Calculated properties

the reaction CH3N(CH)CH2* → CH3N(CH)CH* + H* on Pt(111) by rev-vdW-DF2 (remark: this method missed its lab check) -> activation energy (E_a) relative to the adsorbed reactant state 0.72 eV